Formula  Space group  System  Method  Remark  Result  lab value
Y₂CuZn₄Ga₃  P4̄m2, no. 115  (100)-plane biaxial strain: +2%, cell clamped out of plane  PBEsol  -  N(E) within ~0.2 eV of E_F 0.368 states/eV per atom; elastic strain energy 9.061 meV/atom; average in-plane stress (σ_xx + σ_yy)/2 (tensile > 0) 3.946 GPa  -
Nb₃Sn₂  P4/mbm, no. 127  -  PBEsol  -  N(E) within ~0.2 eV of E_F 0.760 states/eV per atom  -
RuPt₃  P4/nmm, no. 129  at a pressure of 10 GPa  LDA  -  N(E) within ~0.2 eV of E_F 1.255 states/eV per atom  -
MoTaS₂Se₂  P6̄m2, no. 187  (0001) biaxial strain, ε = +1.6%  r2SCAN+D3(BJ)  -  N(E) within ~0.2 eV of E_F 0.457 states/eV per atom  -
RuPd₃Ge₄  Pm, no. 6  (001) biaxial strain, ε = +3%  PBEsol  -  N(E) within ~0.2 eV of E_F 0.416 states/eV per atom; elastic strain energy 17.41 meV/atom; average in-plane stress (σ_xx + σ_yy)/2 (tensile > 0) 5.777 GPa  -
ordered ZrSi₀.₅Ge₀.₅  Fm3̄m, no. 225  at a pressure of 12 GPa  PBEsol  -  N(E) within ~0.2 eV of E_F 1.264 states/eV per atom; mean Fermi speed 3.554 10⁵ m/s  -
W₃Co₂Al₃  P6̄2m, no. 189  (112̄0) biaxial strain, ε = -2.4%  r2SCAN+SOC  -  N(E) within ~0.2 eV of E_F 0.586 states/eV per atom; elastic strain energy 13.45 meV/atom; average in-plane stress (σ_xx + σ_yy)/2 (tensile > 0) -5.968 GPa  -
CoPt3  Pm-3m  +1.5% uniaxial strain along [110], other dimensions held  BEEF-vdW  doubtful  N(E) within ~0.2 eV of E_F 1.396 states/eV per atom; mean Fermi speed 3.024 10⁵ m/s; spin polarization P close to the Fermi level -40.72 %; elastic strain energy 3.197 meV/atom  -
Au₂CuSn₄  C2/m, no. 12  at a pressure of 2 GPa  WC  -  N(E) within ~0.2 eV of E_F 0.326 states/eV per atom  -
Si5CSn4  R3m  +1% biaxial strain in the (11-20) plane, other dimensions held  PBEsol  -  N(E) within ~0.2 eV of E_F 0.100 states/eV per atom; elastic strain energy 2.413 meV/atom; average in-plane stress (σ_xx + σ_yy)/2 (tensile > 0) 1.695 GPa  -
BeCu₂GeSe₄  I4̄2m, no. 121  -  LDA  -  N(E) within ~0.2 eV of E_F 0.099 states/eV per atom  -
Ru₂CoSi  F4̄3m, no. 216  lattice fixed to that of Fe₂CoSi  HSE06  -  N(E) within ~0.2 eV of E_F 0.393 states/eV per atom; spin polarization P close to the Fermi level -1.02 %; highest spin moment of any atom 1.821 μ_B  -
Pd₅Au  P4/mmm, no. 123  -  LDA  -  N(E) within ~0.2 eV of E_F 1.657 states/eV per atom  -
LaFeCN  P4/nmm  -  r2SCAN  -  N(E) within ~0.2 eV of E_F 0.381 states/eV per atom  -
RuRh₂Al₃  P3̄m1, no. 164  lattice fixed to that of RuNi₂Al₃  HSE06  -  N(E) within ~0.2 eV of E_F 0.152 states/eV per atom  -
Ag₂O  R3̄m, no. 166  (0001) biaxial strain, ε = +1.2%  r2SCAN+rVV10  -  N(E) within ~0.2 eV of E_F 0.640 states/eV per atom  -
Au₄In₃Sb₃  P3m1, no. 156  (0001)-plane biaxial strain: +2%, cell clamped out of plane  OFR2  -  N(E) within ~0.2 eV of E_F 0.393 states/eV per atom  -
NbNiSi3  Cmmm  -1.6% uniaxial strain along [001]  HSE06  -  N(E) within ~0.2 eV of E_F 0.416 states/eV per atom; elastic strain energy 2.522 meV/atom; uniaxial stress σ (positive in tension) -3.403 GPa  -
InGe₂Te₃  Immm, no. 71  (001) biaxial strain, ε = -1.5%  PBEsol  -  N(E) within ~0.2 eV of E_F 0.311 states/eV per atom; elastic strain energy 3.440 meV/atom; average in-plane stress (σ_xx + σ_yy)/2 (tensile > 0) -1.473 GPa  -
MgCu4Sn  F-43m  -  vdW-DF-cx  -  N(E) within ~0.2 eV of E_F 0.144 states/eV per atom  -
ordered PbGe₀.₇₅Sn₀.₂₅  Cmm2, no. 35  (100) biaxial strain, ε = +3%  optB86b-vdW  -  N(E) within ~0.2 eV of E_F 0.342 states/eV per atom  -
La3Mn2N3P2  I4/mmm  -  PBEsol  -  N(E) within ~0.2 eV of E_F 0.387 states/eV per atom; spin polarization P close to the Fermi level -22.05 %; polycrystalline shear modulus in the Voigt-Reuss-Hill approximation 81.48 GPa; isotropic Young's modulus in the Voigt–Reuss–Hill (VRH) scheme 209.3 GPa; stiffness matrix element C11 256.8 GPa; stiffness matrix element C12 120.7 GPa  -
IrCo₂Cu₂Al  Imm2, no. 44  at a pressure of 6 GPa  v2-sregTM  -  N(E) within ~0.2 eV of E_F 0.782 states/eV per atom; spin polarization P close to the Fermi level -33.83 %; highest spin moment of any atom 1.458 μ_B  -
A15 Fe  -  -  PBEsol  -  N(E) within ~0.2 eV of E_F 1.153 states/eV per atom; spin polarization P close to the Fermi level 54.44 %; highest spin moment of any atom 2.134 μ_B  Fe (γ (fcc), Fm-3m): ordered moment = 0.7 μB (for Fe, approximate, metastable γ-Fe at low temperature)